Computed values

Ta2Ru3Al in P4/mmm / optB88-vdW (remark: doubtful: it includes the strain energy of another functional's geometry) / E_form: -0.55 eV per atom
SiGe in P-6m2, at p = 6 GPa / GFN1-xTB (tight binding) / volume: 21.7 Å3/atom
YWN3 in R3c, at p = 2.5 GPa / hybrid DFT (HSE06) / calculated lowest direct band-gap energy E_dir: 2.574 eV
ScInN2 in R-3m, at 10 GPa / DFT-PBEsol / calculated lowest direct band-gap energy E_dir: 2.902 eV
Ca5P8 in C2/m / hybrid DFT (HSE06) / calculated band gap E_g: 1.88 eV
NaNbS3 in R-3 / vdW-DF-cx (remark: without LO-TO splitting) / highest optical phonon frequency at Γ: 402 1/cm
Ba4SSe3 in P4/mmm / DFT (LDA) / volume: 33.5 Å3/atom
beryllium oxide in P42/mnm, (110)-plane biaxial strain: +1% / G0W0+BSE / binding energy E_b of the lowest-energy direct exciton: 0.713 eV / n_BSE(589 nm): 1.706; vs experimental value: unstrained BeO (hexagonal, P63mc): refractive index = 1.72 (at 589 nm); unstrained BeO (wurtzite, P63mc): exciton binding energy = 175 meV
PdPtAgGa in I4/mmm, (001)-plane biaxial strain: -2% / DFT-PBEsol (remark: without LO-TO splitting) / highest optical phonon frequency at Γ: 234 1/cm
omega-phase zirconium / DFT-PBEsol / electronic density of states near the Fermi level (within about 0.2 eV): 0.990 states/eV per atom / mean magnitude of the group velocity on the Fermi surface: 3.323 10⁵ m/s
YSc2In2N5 in C2/m / DFT (r2SCAN) / unit-cell edge length a: 10.78 Å / cell parameter along the b axis: 3.306 Å / unit cell dimension c: 8.076 Å / density ρ: 6.308 g/cc / ⟨d_NN⟩: 2.277 Å / interaxial angle β in the conventional cell: 118.9 degrees
Mg8SeSTe6 in Pm, uniaxial strain ∥ [010]: -1% / DFT-PBEsol / strain energy: 0.337 meV per atom / σ (uniaxial, tension positive): -0.352 GPa
Zn4S2SeTe in I-42m / DFT (r2SCAN) / volume: 22.4 Å3/atom
MgHfCoGa in F-43m / PBEsol+DMFT / maximum long-time d-shell magnetic moment in the paramagnetic phase: 0.566 μ_B / max. d-shell μ_inst: 1.508 μ_B / effective mass enhancement: 1.850
MoVS2Se2 in P3m1, at p = 3 GPa / optB86b-vdW / magnetization M: 0.12 μ_B/atom
Nb5Cr in P4/mmm / DFT-PBEsol / volume: 16.5 Å3/atom